{"formula": "MgAg6Al2", "sg": "P42/mnm", "xc": "r²SCAN", "interband ε2 (0.5 eV)": 95, "interband ε2 (0.75 eV)": 41, "interband ε2 (1 eV)": 20, "interband ε2 (1.25 eV)": 12, "interband ε2 (1.5 eV)": 10, "interband ε2 (2 eV)": 16}
{"formula": "Ta4ZnB", "sg": "P4/mcc", "xc": "r²SCAN", "interband ε2 (3 eV)": 17, "interband ε2 (5 eV)": 10}
{"formula": "tetragonal iron platinum (FePt)", "sg": "I4₁/amd", "xc": "r²SCAN", "interband ε2 (3 eV)": 19, "interband ε2 (5 eV)": 6.3}
{"formula": "orthorhombic LaNiCu", "sg": "Pmma", "xc": "r²SCAN", "interband ε2 (0.5 eV)": 66, "interband ε2 (0.75 eV)": 47, "interband ε2 (1 eV)": 28, "interband ε2 (1.25 eV)": 26, "interband ε2 (1.5 eV)": 28, "interband ε2 (2 eV)": 19}
{"formula": "orthorhombic NbW₂B₄", "sg": "Immm", "xc": "r²SCAN", "interband ε2 (0.5 eV)": 62, "interband ε2 (0.75 eV)": 81, "interband ε2 (1 eV)": 70, "interband ε2 (1.25 eV)": 48, "interband ε2 (1.5 eV)": 36, "interband ε2 (2 eV)": 24}
{"formula": "rhombohedral RhIr", "sg": "R3̄m", "xc": "r²SCAN", "interband ε2 (0.5 eV)": 122, "interband ε2 (0.75 eV)": 79, "interband ε2 (1 eV)": 52, "interband ε2 (1.25 eV)": 42, "interband ε2 (1.5 eV)": 41, "interband ε2 (2 eV)": 37}
{"formula": "tetragonal Ag₂InSn", "sg": "P4/mmm", "xc": "r²SCAN", "interband ε2 (0.5 eV)": 57, "interband ε2 (0.75 eV)": 28, "interband ε2 (1 eV)": 25, "interband ε2 (1.25 eV)": 23, "interband ε2 (1.5 eV)": 21, "interband ε2 (2 eV)": 13}
{"formula": "tetragonal CaNiRh₂B", "sg": "P4/mmm", "xc": "r²SCAN", "interband ε2 (3 eV)": 9.7, "interband ε2 (5 eV)": 4.4}